Computed values

When LiBeGe14Bi (#216) is calculated with r²SCAN, the total magnetic moment per atom is 0.00 μB/atom.